PBE0-D3(BJ)//ωB97X-D3(BJ) run on reactant complex for gas-phase oxidative addition of SiH2Cl2 to Pt(CH3)2 to give PtH(SiHCl2)(CH3)2, calculated as a singlet (remark: not checked against measurements) finished: enthalpy at 298 K relative to the separated reactants = -78.3 kJ/mol